- NaLi7Se4 (P-43m): DFT (LDA) formation energy -1.28 eV per atom
- ordered Cd0.5Hg0.5Se (P3m1, trigonal): DFT-PBEsol (remark: without LO-TO splitting) highest zone-center phonon frequency 181 cm⁻¹